r2SCAN predicts that an In atom (bonded to 5 O; 3.93 Å from the defect) at an O vacancy with one H 3.6 Å away (charge -1; as H on metal; the missing O was bonded to 3 In and 1 Ga; the metals nearest to the vacant site are Ga at 1.3 Å, In at 1.7 Å, In at 2.6 Å, In at 2.6 Å and In at 3.7 Å) in amorphous oxide of In and Ga in the atomic ratio 3:1 (remark: such values missed their lab check, which had only other elements; a learned potential made the glass; metals trap two of the electrons, and in HSE06 such forms are almost never as stable as charge +1) has a quadrupole coupling constant C_Q of ¹¹⁵In of -153 MHz and an electric-field-gradient (EFG) asymmetry η of 0.26. r²SCAN + harmonic transition-state theory predicts that migration of the bromine interstitial in platinum (Pt) (Fm-3m, no. 225) (remark: not checked against measurements; run without spin, though r2SCAN would give the crystal moments; the small cell strains the interstitial, raising its energy; the small cell strains the saddle, raising its energy; most of the impurity would be trapped at vacancies, so a measured diffusivity would be lower) has a base-10 logarithm of the diffusivity D (m²/s) at 100 °C of -12.9, a base-10 logarithm of the diffusivity D (m²/s) at 400 °C of -10.0, a base-10 logarithm of the diffusivity D (m²/s) at 800 °C of -8.6, an activation energy for diffusion from the Arrhenius slope at 400 °C of 0.48 eV and a log₁₀[D₀/(m² s⁻¹)] at 400 °C of -6.4.